First-principles data

crystal & system & theory & remark & principal ¹³⁹La hyperfine value (smallest in size) [MHz] & principal ¹³⁹La hyperfine value (middle in size) [MHz] & principal ¹³⁹La hyperfine value (largest in size) [MHz] \\
\hline
hexagonal lanthanum(III) oxide & $\mathrm{F_{O}}$–$\mathrm{Zr_{La}}$, charge +1, spin 1/2, on the O site with 6 La at a mean 2.73 Å, about C1 symmetry, nucleus: La with 7 O at 2.34 to 2.78 Å, 6.39 Å from the atom with the most spin & HSE & hardly checked against measurements for such a metal; the isotropic part lacks core polarization & 12.7 & 13.3 & 13.4 \\